rev-vdW-DF2 on r²SCAN+rVV10 geometries predicts that one Ne atom in amorphous SiO2 (low density) (lowest-energy site in one cell, centered 3.05 Å from the nearest atom of the pristine glass, shortest contact Ne–O 3.06 Å) (remark: not checked against measurements; the glass is a bond-switching model) has an energy of solution from the gas phase (negative if energetically favourable) of -0.09 eV.

harmonic transition-state theory on optB88-vdW//rev-vdW-DF2 gives surface decomposition of WO2I2* to WOI2* + O* on the Si termination of tetragonal-phase WSi2(112) (remark: the same calculation in rev-vdW-DF2 missed its lab check on barriers; the surface itself rearranges; an earlier saddle may be higher; no saddle was found on the path) a base-10 logarithm of the forward reaction rate constant in s⁻¹ at 200 °C of 8.6, a base-10 logarithm of the forward reaction rate constant in s⁻¹ at 300 °C of 9.5, a base-10 logarithm of the forward reaction rate constant in s⁻¹ at 400 °C of 10.1, a log10 kb (s⁻¹ per site, unit coverages) at 300 °C of 8.1 and a log10 of the fraction of gas-phase collisions with the surface that lead to reaction at 300 °C of 0.0.

r²SCAN+rVV10//rev-vdW-DF2 predicts that the reaction SiHN(C(CH3)(NCH3))(CH3)* → Me-amd* + SiH* on Cu(111) (Me-amd: N,N'-dimethylacetamidinate) (remark: not checked against measurements) has a reaction energy with each species adsorbed separately of 0.21 eV.

DFT-HSE06 gives an Al atom (bonded to 5 O at 1.82 to 1.97 Å; 1.6 Å from the defect's centre; 0.1 Å into the amorphous ZrO2 from the interface) at an O vacancy (charge +1; spin moment 1 μB; 1.7 Å into the amorphous ZrO2 from the interface) in a stack of amorphous ZrO2 film on amorphous Al2O3 (remark: one small model of the interface; includes a wider rearrangement of the stack; the carrier is trapped on other atoms nearby) a q_Al (IAO, ground state) of 1.26 e.

RPBE//rev-vdW-DF2 gives the reaction Co(tmeda)* → Co* + tmeda* on Si-terminated CoSi2(111) precovered with 16.1 Si per nm² (1.12 nm² cell, tmeda: tetramethylethylenediamine) (remark: this method puts whole depositions too far uphill) a reaction energy with each species adsorbed separately of 0.88 eV.

PBEsol on r²SCAN+rVV10 geometries predicts that a free-standing (100) film of 7 cation layers cut from antipolar orthorhombic (Pbca) HfO2 (indexed on a 10.0 × 5.2 × 5.0 Å cell, bare) (remark: not checked against measurements) has a surface energy γ (mean of both faces) of 2.04 J m-2, an energy difference E − Em (m: bulk monoclinic P21/c phase) of 520.7 meV per cation, a ΔE_bulk of the parent phase relative to the m-phase (P21/c) of 42.3 meV per cation and a vacuum-level difference ΔE_vac between the two sides (absolute value) of 0.17 eV.

rev-vdW-DF2 on r²SCAN+rVV10 geometries gives lone tantalum atom on a free-standing one-layer 1T-PtSe2 membrane with two Se vacancies, one in each face and as near each other as possible (remark: the same calculation in r2SCAN+rVV10 missed its lab check; may not be converged; a lower state that displaces an atom of the sheet isn't counted) a maximum binding energy over all sites, relative to the free atom (positive = bound) of 8.10 eV.

LC-ωPBE predicts that a Si DB with three O nearest neighbours near the interface of SiO2/4H-SiC, polar faces (4.6 Å into the amorphous SiO2 from interface 1, the Si face, (0001), of 4H-SiC against SiO2, total charge 0, reaction: Si• + HF → Si-F + H) (remark: one path at one site in one model; the released atom ends up bonded, not free; an end point may not be fully relaxed; more than one step, with one saddle converged; the reactants have a lower arrangement; not checked against measurements) has a forward reaction barrier of 0.93 eV.

r²SCAN-D4/SMD//B3LYP-D4 with no outer waters gives the aqueous equilibrium [In(HO2)(H2O)5]²⁺ + HO2⁻ ⇌ [In(HO2)2(H2O)5]⁺ (ligand, in any protonation state: peroxide) (remark: the same calculation in ωB97M-V/SMD missed its lab check; the method's mean absolute error on like measurements is 8.8 log units) a log10 of the association constant at 25 °C of 14.3.

DD-PBE0 gives fluorine incorporated in place of oxygen in an amorphous oxide of In, Ga and Zn in the atomic ratio 3:1:1 (replacing O that was bonded to In at 2.12, 2.24, 2.34 and 2.37 Å, Fermi energy at the conduction band edge, with respect to ½F2 and ½O2) (remark: a learned potential made the glass; not checked against measurements; one site in one model; the ion has left its site, so it's more like an interstitial near a neutral vacancy) a formation energy of the defect in the -1 charge state of 0.43 eV.

ωB97M-V//ωB97X-D3(BJ) gives the gas-phase dissociative ionization e⁻ + WCp2 → WCp⁺ + Cp + 2 e⁻ (remark: not checked against measurements; a ground state's spin is unsure) a thermochemical threshold Eth(0 K) of 12.25 eV.

HSE06-D3(BJ)//r²SCAN+rVV10 gives the reaction CBr4(g) → CBr3* + Br* (dissociative adsorption; CBr3 goes to the As atom and Br to the Ga atom) at the two atoms of one dimer (bare Ga and bare As) on bare GaAs(001)c(4×4)α slab (at the center dimer of a dimer block, 1.28 nm² supercell) (remark: not checked against measurements) a precursor-state adsorption energy before reaction (negative = bound) of -0.99 eV and an energy change on going from the separated reactants to the product of -2.41 eV.

DD-PBE0 predicts that amorphous In2O3 containing an O_i defect (O_a–O_b peroxo species when q = 0, r(O_a–In) = 2.13, 2.32 Å, r(O_b–In) = 2.18, 2.20, 2.47 Å) (remark: a learned potential made the glass; not checked against measurements, and a related check on crystals missed; a single hole may be bound too weakly; one site in one model) has an acceptor level (0/-1) below Ec of 1.37 eV, a double acceptor level (-1/-2) below Ec of 1.12 eV, an acceptor level (0/-1) above Ev of 1.18 eV and a double acceptor level (-1/-2) above Ev of 1.43 eV.

DD-RSH-CAM gives Ru on Ba's site in tetragonal BaTiO3 [P4mm] (remark: the perfect host is probably unstable at 0 K) a shortest Ru–O separation, defect charge +6 of 1.57 Å, an off-center displacement of Ru (charge state +6) of 1.10 Å, a shortest Ru–O separation, defect charge +5 of 1.58 Å, an off-center displacement of Ru (charge state +5) of 1.08 Å, a shortest Ru–O separation, defect charge +2 of 1.90 Å and an off-center displacement of Ru (charge state +2) of 1.24 Å.

HSE06 on r²SCAN geometries gives an In atom (neighbours O at 2.10, 2.13, 2.13, 2.14 and 2.18 Å; nearest metal Zn at 2.96 Å; 5.89 Å from the defect) at an O vacancy holding one H (charge 0; as H on metal; the missing O was bonded to 2 In and 1 Ga; nearest metals Ga at 1.7 Å, In at 2.6 Å, Ga at 2.9 Å, Zn at 3.2 Å and Ga at 3.5 Å) in amorphous InGaZnO4 of low density (5.53 g/cm³) (remark: not checked against measurements; a learned potential made the glass; it may ionize in a larger cell; this method's Ga and In couplings were 30 to 70% too small in two measured radicals; the isotropic part lacks core polarization; this form is never the stable one in HSE06) a ¹¹⁵In isotropic hyperfine coupling constant of 229 MHz, a smallest-magnitude principal value of the ¹¹⁵In hyperfine tensor of 227 MHz, a ¹¹⁵In hyperfine coupling tensor principal component (intermediate in magnitude) of 228 MHz and an A_max(¹¹⁵In) (hyperfine principal value of largest magnitude) of 230 MHz.

DFT-r2SCAN gives O interstitial in amorphous In-Ga-O (In:Ga = 3:1) (charge -2, as an oxide ion, with O bonded to Ga at 1.78 Å, In at 2.08 Å, In at 2.12 Å) (remark: a learned potential made the glass) a highest defect-mode frequency in the harmonic, fixed-host approximation of 748 cm^-1 and a Bader effective charge of that O of -1.28 e.

rev-vdW-DF2 on r²SCAN+rVV10 geometries predicts that the reaction Si-O + H2O → Si-OH + H-O of one molecule with one Si-O bond in SiOₓ (amorphous, x = 1.75, cell formula Si40O70) (at a typical Si–O–Si linkage of 127°, breaking bond 1.62 Å, target Si bonded to 4 O, leaving O to 2 Si) (remark: barely checked against measurements; the glass is a bond-switching model; probably about 0.2 eV too low, to judge by coupled cluster on molecules) has an energy of the activated complex relative to the free gas and the bare glass of 1.24 eV and a ΔE‡ relative to the molecule's lowest minimum beside the bond of 1.59 eV.

optB88-vdW//r²SCAN+rVV10 predicts that the reaction [C4H9S]* + Hf(MeCp)2Me(OMe) → Me* + [C4H9S]Hf(MeCp)2(OMe) (Hf(MeCp)2Me(OMe) = methoxo(methyl)bis(methylcyclopentadienyl)hafnium) at a full inhibitor layer of butanethiol (bound by BuSH → C4H9S* + ½ H2; 5.7 per nm²) on clean ruthenium (0001) surface (cell footprint 1.57 nm²) (remark: not checked against measurements; an inhibitor lifts off the surface, over an unknown barrier; from a constrained structure, not a true saddle) has a TS energy relative to separated reactants of 6.03 eV and an Ea from the adsorbed state of 6.86 eV.

HSE06 on r²SCAN geometries predicts that a Zn atom (bonded to 3 O; to 4 O without the defect; 2.04 Å from the defect) at an O vacancy (charge 0; the missing O was bonded to 1 In and 3 Zn; nearest metals In at 1.9 Å, Zn at 2.0 Å, Zn at 2.5 Å, Zn at 2.6 Å and Zn at 3.3 Å) in amorphous oxide of In and Zn in the atomic ratio 1:2 (remark: such values missed their lab check; a learned potential made the glass; the structure isn't a minimum in HSE06; includes a lasting rearrangement of the glass) has a QCC C_Q for Zn-67 of -8.0 MHz.

r²SCAN on r²SCAN+rVV10 geometries gives a C atom (bonded to 2 H, N and C) of intact adsorbed HNEtMe on clean NiSi(010) slab (Miller indices referred to the Pnma cell with b shortest) (adsorbate coverage of 0.89 per nm²) (remark: the thin slab distorts; the surface is metastable, as it has a lower form) a C Bader charge (ground state) of 0.32 e, a Bader charge of C with the core hole (hole charge included) of -0.81 e and an adsorbate's uptake of Bader electrons in response to core ionisation (overstates the charge transfer) of 0.33.

r²SCAN ΔSCF on r²SCAN+rVV10 geometries predicts that an O atom (in C9H9O3Ru; bonded to C; O-C 1.15 Å) of the adsorbed product of the step Ru(dmbd)(CO)3 → C9H9O3Ru* + H* (Ru(dmbd)(CO)3 dissociates at a C-H bond of one of the diene's methyls; dmbd = 2,3-dimethylbutadiene) on adsorbate-free Pt(111) (adsorbate coverage of 0.94 per nm²) (remark: its lab check passed, but had no case like this; the program warned about the relaxation's electronic state; the product may have lower forms; a charge-transfer final state, so the main line may lie higher) has an O 1s core-level binding energy relative to EF (calibrated against one experimental peak) of 532.75 eV.

DFT-r2SCAN gives the Ru_Ta defect in θ-tantalum mononitride (remark: not checked against measurements) a defect relaxation volume of -0.4 Å^3, a rate of change of formation energy with (001) in-plane biaxial tensile strain of -57 meV/%, a minimum ∂E_form/∂ε over orientations, uniaxial tension along [100] with lateral relaxation of -44 meV/% and a highest slope of formation energy vs. tensile strain among defect orientations, uniaxial stress along [100] of 29 meV/%.

r²SCAN+rVV10 predicts that HfO2 with the monoclinic P21/c structure and dual cation substitution by Lu (6.25%) and Ta (6.25%) (zero pressure, one Hf28Lu2Ta2O64 SQS) has an average Bader charge of Lu of 2.21 e, an average Bader charge of Hf of 2.72 e, an average Bader charge of Ta of 3.04 e and an average Bader charge of O of -1.35 e.

rev-vdW-DF2 predicts that atomic N on the Si-terminated hexagonal MoSi2(10-11) surface (1.4 N atoms/nm², most stable site) has a N height above the topmost atoms of the clean surface of 0.44 Å, a nearest-neighbor N–Si distance of 1.77 Å, a nearest-neighbor N–Mo distance of 2.11 Å and a q_Bader(N) of -1.86 e.